Computed values

| compound | space group | case | theory | remark | result |
|---|---|---|---|---|---|
| Si | - | pair made of a bismuth substitutional and a tellurium substitutional, charge +1, atom: Si with 3 Si at 2.34 to 2.36 Å and 1 Te at 2.56 Å, 2.6 Å from the defect | HSE06 ΔSCF on r2SCAN geometries | such values missed their lab check; one k-point can split like atoms by about 0.3 eV; the frozen core may make Si's shifts 10 to 20% too large | core-level Si 2p binding-energy shift (relative to the perfect crystal) 0.76 eV |
| the reaction Al(CH3)* → Al* + CH3* on Al/Ni-terminated NiAl(110) precovered with 5.3 Al(CH3) per nm² | - | 0.94 nm² cell | rev-vdW-DF2 | - | Al-C distance in the transition state (breaking bond) 2.87 Å; magnitude of the transition state's imaginary frequency (rigid slab) 46 cm-1; net Bader charge on the adsorbate in the transition state -0.14 e; zero-point correction to the forward barrier -0.03 eV |
| monoclinic HfO2 | #14 | lead atom occupying a hafnium lattice site, charge -1, spin 1/2, about C1 symmetry, nucleus: O with 3 Hf at 2.12 to 2.21 Å and 1 Pb at 2.40 Å, 2.4 Å from the atom with the most spin | hybrid DFT (HSE06) | this charge is never the stable one | net p spin on the atom (in its PAW sphere) 0.051 electrons |
| clean AlAs(001)-c(4×4)β | - | reaction GaCl3(g) → GaCl2* + Cl* (dissociative adsorption) at the two atoms of one dimer (bare As and bare As), the dimer is the middle one of its block, 1.28 nm² cell | r2SCAN+rVV10 | not checked against measurements | adsorption energy before reaction (negative if bound) -0.96 eV; reaction energy (from the separated reactants to the product) -0.68 eV |